Computed values

Within LAK, LaCu2 (P6/mmm) (at 4.5 GPa) is found to have a density of states N(E) averaged over approximately EF ± 0.2 eV of 0.567 states/eV per atom and a mean magnitude of the group velocity on the Fermi surface of 5.628 10⁵ m/s.